According to r2SCAN+U, Li<sub>4</sub>Cu<sub>3</sub>AcF<sub>12</sub> (space group Im-3) has a L* (CIELAB colour) of 29, a colour parameter a* of 0.00, a CIELAB b* (+ yellow, − blue) of -1 and a CIE 1976 a,b chroma of 1.

At the r2SCAN+rVV10 level, La4PtTe2Se (space group P2/m) (remark: metallic, and in good metals electrons carry most of the heat) shows a bulk-to-shear modulus ratio of 2.24, a longitudinal elastic wave velocity (v<sub>l</sub>) of 3.70 km/s, a shear wave velocity of 1.96 km/s, an average speed of sound of 2.19 km/s, a Debye temperature (Θ<sub>D</sub>) of 208 K and a lower limit of lattice thermal conductivity of 0.43 W/mK.

At the r2SCAN level, rosenhahnite (Ca<sub>3</sub>Si<sub>3</sub>O<sub>8</sub>(OH)<sub>2</sub>) shows an elastic stiffness C11 of 172 GPa, an elastic stiffness C12 of 26.4 GPa, an elastic stiffness C13 of 56.0 GPa, an elastic stiffness C22 of 152 GPa, an elastic stiffness C23 of 42.4 GPa and an elastic stiffness C33 of 190 GPa.

At the r2SCAN+SOC level, LiRhTiO<sub>4</sub> (space group Imma) shows a magnitude of the valence-band spin splitting of 0.00 meV, a valence-band spin-splitting constant of 0.00 eV Å, a SOC-induced conduction-band spin splitting of 0.00 meV and a conduction-band spin-splitting coefficient α of 0.00 eV Å.

According to r2SCAN+U, LaY<sub>3</sub>Ti<sub>4</sub>O<sub>12</sub> (space group Pm) has a volume per atom of 11.9 Å³/atom.

At the r2SCAN level, SrCuSi2 (space group P21/m) shows a maximum ρλ over the transport axes of 49.1 ×10⁻¹⁶ Ω m².

According to r2SCAN, Y<sub>6</sub>Pt<sub>2</sub>In (space group Immm) has an In 5p PDOS per atom integrated over occupied states of 2.6 and a normalized first moment of the occupied In 5p projected density of states about E<sub>F</sub> of -1.76 eV.

At the HSE06 level, NH4La(SO4)2 (space group P21/m) shows a calculated minimum direct band gap of 7.62 eV and a calculated E<sub>g</sub> (with SOC) of 7.41 eV.